Simulation summary

1. monoclinic HfO2 [P21/c], interstitial F next to interstitial H, charge -1, spin 1/2, about C1 symmetry, nucleus: Hf with 7 O at 2.04 to 2.25 Å, 3.52 Å from the atom with the most spin: HSE (remark: hardly checked against measurements for such a metal; this charge is never the stable one; the orbital term is left out, and may be large; the isotropic part lacks core polarization) ¹⁷⁷Hf isotropic hyperfine parameter a_iso 12.1 MHz, b(¹⁷⁷Hf) in A∥ = a + 2b -0.40 MHz